Calculated properties

When C₂Rh₆ScSe₂ (space group Pm) ((010) in-plane biaxial strain of +1%) is calculated with GGA-PBE, the calculated energy band gap is 0.00 eV.
When Fe₂Mn₂Ni₅Pt (space group P4mm) (uniaxially strained by +0.5% along [001]) is calculated with GGA-PBE, the strain averaged over the two transverse directions is -0.219 %.
When Ti3InN4 (space group Pm-3m) is calculated with GGA-PBE, the average volume per atom is 10.5 A^3/atom.
When yttrium oxyselenide (space group P3̄m1) (uniaxially strained by -1% along [0001]) is calculated with HSE06@PBE, the calculated energy band gap is 3.28 eV.
We ran optB88-vdW on rock-salt silver fluoride (remark: doubtful) and found that its N(E) within ~0.2 eV of EF is 0.138 states/eV per atom.
Measurements on unstrained CuGaO2 (phase not stated) find an optical gap of 3.6 eV (direct absorption edge, at F and L points). We ran WC on 2H-copper gallium oxide ((112̄0) in-plane biaxial strain of -0.5%) and found that its calculated energy band gap is 1.18 eV.
When ordered PtGe₀.₂₅Si₀.₇₅ (space group Pm) is calculated with GGA-PBEsol, the minimum distance from Ge to its nearest neighbors is 2.504 Å and the longest Ge–neighbour distance in the first coordination sphere is 2.908 Å.
When InAlNAs (space group R3m) is calculated with MS2, the formation energy is -0.45 eV atom⁻¹.
We ran PW91 on CHfMoN (space group P6̄) (12 GPa) and found that its N(E) within ~0.4 eV of EF is 0.309 states/eV per atom.
We ran GGA-PBEsol on AlAs₂B₃N₂ (space group Pmm2) (remark: doubtful: it includes the strain energy of another functional's geometry) and found that its formation energy is -0.10 eV atom⁻¹.
We ran PBE+D3(BJ) on BiI₂S₂Sb (space group Pmn2₁) (remark: without LO-TO splitting) and found that its highest phonon wavenumber at q = 0 (without LO–TO splitting) is 309 cm^-1.
When NaNO2 (space group Imm2) is calculated with GGA-PBEsol, the lowest q = 0 optical phonon frequency ν_opt (minus sign if imaginary) is 127.6 cm^-1.
We ran GGA-PBE on Ru3MnO8 (space group C2/m) (+1.5% biaxial strain in the (001) plane) and found that its average volume per atom is 10.4 A^3/atom.
We ran GGA-PBE on Co₃Fe₂Ni₃ (space group P4̄m2) ((001) in-plane biaxial strain of -2%) and found that its N(E) within ~0.2 eV of EF is 0.822 states/eV per atom, its spin polarisation near the Fermi level is -58.88 %, its maximum site-projected spin moment is 2.738 Bohr magnetons, its energy relative to the unstrained structure is 7.623 meV per atom and its average of the two in-plane principal stresses (tension taken as positive) is -5.439 GPa.
We ran LDA on ordered SnSr₀.₅Ca₀.₅Ti₂O₆ (space group I4/mmm) and found that its lowest q = 0 optical phonon frequency ν_opt (minus sign if imaginary) is -159.9 cm^-1.
When CoMn₆Mo (space group P6̄m2) is calculated with MACE-MPA-0 (machine-learned potential), the formation energy is 0.05 eV atom⁻¹.